First-principles data

| Formula | Space group | Case | Functional | Remark | Result |
|---|---|---|---|---|---|
| bixbyite indium sesquioxide | Ia-3 | substitutional Cd on the In site (Cd_In), In site with 6 O ligands, mean bond length 2.19 Å, net spin moment 2 μB when the charge is +1 and 1 μB when it is 0 | HSE06 | the same atoms are lower as another defect; such values missed their lab check | emission linewidth at 0 K for electron capture by the +1 charge state 0.40 eV |
| 4H-silicon carbide | - | C on the Si site adjacent to the Si vacancy (C_Si–V_Si), one Si(h) and one Si(k) site, total magnetic moment 0 μB in charge state 0 and 1 μB in charge state -1, metastable configuration for charge -1 | r²SCAN | the spin is unsure; may be a broken-symmetry spin state; such values missed their lab check | emission linewidth at 0 K for electron capture by the 0 charge state 0.33 eV; emission FWHM at 0 K for hole capture in charge state -1 0.34 eV |
| monoclinic hafnium dioxide | P21/c | W interstitial (W_i), total spin moment of 0 μB in the +4 charge state and 1 μB in the +3 charge state | r²SCAN | the spin is unsure; a lower electronic state was found; the host also self-traps holes; such values missed their lab check | emission FWHM at 0 K for hole capture in charge state +3 0.48 eV |
| zinc-blende InP | F-43m | Pd on In's site, net spin 2 μB at charge +1 and 3 μB at charge 0 | HSE06 | the same atoms are lower as another defect; the spin is unsure; such values missed their lab check | emission linewidth at 0 K for electron capture by the +1 charge state 0.12 eV |